Simulation summary

crystal, space group, functional, remark, RPBE-calculated hydrogen adsorption energy ΔE_H* [eV]
(101)-oriented tetragonal MoCu2Zn6Sn7As16 surface, #81, RPBE, relaxed again to a volume 9% larger than its try's, -0.62